DFT results

When HfWSe₄ in P2/m, no. 10 is calculated with SG4, the density of states within about 0.2 eV of the Fermi level is 0.522 states/eV per atom.
We ran MVS on HfPdCu in I4mm, no. 107 (-1.5% biaxial strain in the (110) plane, other dimensions held) and found that its density of states within about 0.2 eV of the Fermi level is 0.358 states/eV per atom and its mean Fermi velocity is 5.242 10⁵ m/s.
When Zr2IrCo in P4/mmm is calculated with GGA-PBEsol, the density of states within about 0.2 eV of the Fermi level is 0.907 states/eV per atom, the mean Fermi velocity is 4.164 10⁵ m/s, the spin polarisation near the Fermi level is 0.23 %, the largest spin moment on one atom is 1.109 μB and the orbital moment of the most magnetic element is 0.064 μB.
We ran r²SCAN on MnFe₃PtNi₃ in Cm, no. 8 (+2.4% shear strain between [010] and [001]) (remark: not the ground state) and found that its density of states within about 0.2 eV of the Fermi level is 0.872 states/eV per atom, its spin polarisation near the Fermi level is -66.14 % and its largest spin moment on one atom is 3.707 μB.
When PtTe in P6₃/mmc, no. 194 is calculated with HSE, the density of states within about 0.2 eV of the Fermi level is 0.414 states/eV per atom and the mean Fermi velocity is 8.154 10⁵ m/s.
When W₅Mo₄ in I4/mmm, no. 139 (+4.5% uniaxial strain along [110]) is calculated with MS1, the density of states within about 0.2 eV of the Fermi level is 0.496 states/eV per atom.
When CoPt6Sn in P4/mmm (+2% biaxial strain in the (001) plane) is calculated with HSE, the density of states within about 0.2 eV of the Fermi level is 0.358 states/eV per atom, the spin polarisation near the Fermi level is -14.89 % and the largest spin moment on one atom is 2.529 μB.
We ran rMGGAC on ordered Mg₀.₅Zn₀.₅Ag in P4/mmm, no. 123 (on the lattice of MgAg2Sn) and found that its density of states within about 0.2 eV of the Fermi level is 0.305 states/eV per atom.
We ran r²SCAN on Ag₂Se₃ in Immm, no. 71 (on the lattice of Ag2Te3) and found that its density of states within about 0.2 eV of the Fermi level is 0.572 states/eV per atom.
When CoAl₈ in I4/mmm, no. 139 is calculated with HSE12s, the density of states within about 0.2 eV of the Fermi level is 0.439 states/eV per atom.
When Zr₃AlN in Cmcm, no. 63 (-1.5% uniaxial strain along [001]) is calculated with LDA, the density of states within about 0.2 eV of the Fermi level is 0.644 states/eV per atom.
We ran r²SCAN on CdCu₆In in P6̄m2, no. 187 (remark: doubtful) and found that its density of states within about 0.2 eV of the Fermi level is 0.339 states/eV per atom.
When GdPtAl₄Ge₂ in R3̄m, no. 166 is calculated with GGA-PBEsol, the density of states within about 0.2 eV of the Fermi level is 0.236 states/eV per atom, the spin polarisation near the Fermi level is -0.88 % and the largest spin moment on one atom is 6.958 μB.
When In₂B₂NAs₃ in Amm2, no. 38 (at 6 GPa) is calculated with MVS (remark: doubtful), the density of states within about 0.2 eV of the Fermi level is 0.341 states/eV per atom.
When A15 V3Au in Pm-3n (+1% uniaxial strain along [001]) is calculated with WC, the density of states within about 0.2 eV of the Fermi level is 1.797 states/eV per atom.
We ran LDA on 2H-NbSe2 in P63/mmc (+3% uniaxial strain along [1-100]) and found that its density of states within about 0.2 eV of the Fermi level is 0.976 states/eV per atom.
We ran r²SCAN+rVV10 on NbCdI₄ in C2/m, no. 12 and found that its density of states within about 0.2 eV of the Fermi level is 0.755 states/eV per atom.
When In3As2Sb in Immm (+2% biaxial strain in the (001) plane) is calculated with GGA-PBEsol, the density of states within about 0.2 eV of the Fermi level is 0.570 states/eV per atom, the energy relative to the unstrained cell is 4.713 meV/atom and the mean in-plane stress, positive in tension is 1.537 GPa.
When NiRuCu₃ in Imm2, no. 44 (+1.12% shear strain between [010] and [100]) is calculated with GGA-PBEsol, the density of states within about 0.2 eV of the Fermi level is 0.921 states/eV per atom, the energy relative to the unstrained cell is 0.589 meV/atom and the shear stress is 1.449 GPa.
We ran GGA-PBEsol on Ni₃IrPt₄ in I4/mmm, no. 139 and found that its density of states within about 0.2 eV of the Fermi level is 1.526 states/eV per atom, its spin polarisation near the Fermi level is -42.65 % and its largest spin moment on one atom is 0.802 μB.
When Nb5MoCo4 in P4/mmm (-1.5% biaxial strain in the (001) plane) is calculated with GGA-PBEsol, the density of states within about 0.2 eV of the Fermi level is 1.207 states/eV per atom, the energy relative to the unstrained cell is 8.692 meV/atom and the mean in-plane stress, positive in tension is -5.623 GPa.
We ran GGA-PBEsol on rock-salt NbC in Fm-3m and found that its density of states within about 0.2 eV of the Fermi level is 0.359 states/eV per atom and its mean Fermi velocity is 8.202 10⁵ m/s.
When Mn2Zr2CSi2 in I4/mmm is calculated with PBEsol+SOC, the density of states within about 0.2 eV of the Fermi level is 0.621 states/eV per atom, the largest spin moment on one atom is 0.850 μB and the largest orbital moment on one atom, in size is 0.008 μB.
When Co₃Al₂B₂ in Cmmm, no. 65 is calculated with HISS, the density of states within about 0.2 eV of the Fermi level is 0.345 states/eV per atom.